First-principles data

| compound | space group | theory | result |
|---|---|---|---|
| Cu3Tl2Al8Pb2 | I4/mmm | linear response in r2SCAN | electron-phonon coupling λ 0.72 |
| Li5AuN2 | P6/mmm | DFT-r2SCAN | energy of formation -0.41 eV/atom |
| HgPdCl6 | R-3 | r2SCAN+rVV10 | energy of formation -0.65 eV/atom |
| Te7O12F4 | P1 | r2SCAN, of the electrons alone, at long wavelengths | refractive index 2.019; birefringence 0.075 |
| SnPO3F (tin(II) monofluorophosphate) | P1 | DFT-PBEsol | largest longitudinal piezoelectric stress coefficient 0.98 C/m²; hydrostatic piezoelectric coefficient 43.7 pC/N; largest coupling of a longitudinal thickness vibration 36.5 %; largest transverse coefficient e31,f of a clamped film 0.39 C/m²; largest harvesting figure e31,f²/ε 1.9 GPa |
| Rb2ThO3 | C2/m | DFT-HSE06 | theoretical band gap 4.83 eV |
| Pb2(NO3)F3 | Cm | r2SCAN+rVV10 | energy of formation -1.60 eV/atom |
| Cs2PdP2 | Cmcm | r2SCAN+rVV10 | density 4.85 g/cm³; energy above competing phases 259 meV/atom; cohesive energy 3.03 eV/atom; states at Fermi level 0.63 per eV per atom |
| Tl4CuI5 | I4/m | DFT-PBEsol | volume 35.8 Å³/atom |
| Cd2P2Se6 (cadmium phosphorus triselenide) | R-3 | derived from a calculation of effective masses (r2SCAN on HSE06+D3's structure, without spin-orbit coupling) | mean hole mass within the layers in r2SCAN 0.71 mₑ |
| NdTiNbO6 | P2_1/c | DFT-r2SCAN | density 5.72 g/cm³; energy above competing phases 1 meV/atom |
| NaAlSnS4 | I-4 | DFT (LDA) | net moment 0.00 μB/atom |